At the HSE06 level, a C_O center in ferroelectric orthorhombic hafnium oxide (on the O site with 4 Hf neighbours at a mean 2.18 Å, net spin 1 μB at charge -1 and 0 μB at charge -2) shows a mass-weighted displacement ΔQ between the charge states (-1/-2) of 3.02 amu^½ Å and a largest displacement of an atom between the charge states (-1/-2) of 0.11 Å.